| compound | space group | case | method | result |
|---|---|---|---|---|
| NiHfSiAs | P4/nmm | - | PBEsol | formation energy per atom -0.71 eV atom⁻¹ |
| PtIrLaCa | Amm2 | - | PET-OMat-S (machine-learned potential) | lowest zone-center optical phonon frequency (negative if imaginary) 63.45 cm⁻¹ |
| Ir4CuAuZn6 | P2/m | - | r2SCAN+SOC | average volume per atom 13.7 Å3/atom |
| HfOS | P213 | +3% uniaxial strain along [001] | HSE06@PBE | calculated lowest direct bandgap 4.743 eV |